Formula	Symmetry	Case	Theory	Remark	Result
α-quartz SiO2	P3221	Al on Si's site next to a vacancy of O, net spin 0 μB at charge +1 and 1 μB at charge 0, in a metastable form at charge 0	DD-r²SCAN	one charge is never the lowest (negative U); one vibration describes it poorly; such values missed their lab check	Huang Rhys factor (charge +1, from the geometry of charge 0) 60; effective phonon energy (charge +1, along the +1/0 configuration coordinate) 27 meV; Huang Rhys factor (charge 0, from the geometry of charge +1) 49; effective phonon energy (charge 0, along the +1/0 configuration coordinate) 37 meV; emission width at 0 K (electron capture at charge +1) 0.57 eV; emission width at 0 K (hole capture at charge 0) 0.68 eV
Re3 cluster adsorbed on the clean ($\bar{1}$11) surface of monoclinic HfO$_{2}$	-	lowest-energy structure found, unreacted with the surface	PBEsol	the same calculation in r2SCAN+rVV10 missed its lab check; rests on an intact structure that is metastable against reacting with the surface; the flat form isn't level	binding energy per atom against isolated adatoms (positive if bound) 2.40 eV; energy to detach one atom as an isolated adatom 4.02 eV; energy per atom relative to the bulk metal 3.67 eV; binding energy per atom against free atoms (positive if bound) 5.12 eV